DFT results

When an In atom (neighbours O at 2.03, 2.11, 2.21, 2.24 and 2.27 Å; nearest metal Ga at 2.91 Å; 4.86 Å from the defect) at an O vacancy (charge +1; the missing O was bonded to 1 In, 1 Ga and 1 Zn; nearest metals In at 2.3 Å, Zn at 2.3 Å, Ga at 2.6 Å, Zn at 3.2 Å and Zn at 3.4 Å) in amorphous InGaZnO4 of low density (5.53 g/cm³) is calculated with LAK on r2SCAN geometries (remark: not checked against measurements; a learned potential made the glass; it may ionize in a larger cell; the isotropic part lacks core polarization), the isotropic ¹¹⁵In hyperfine coupling is 74.0 MHz, the principal ¹¹⁵In hyperfine value (smallest in size) is 71.0 MHz, the principal ¹¹⁵In hyperfine value (middle in size) is 72.0 MHz and the principal ¹¹⁵In hyperfine value (largest in size) is 77.0 MHz.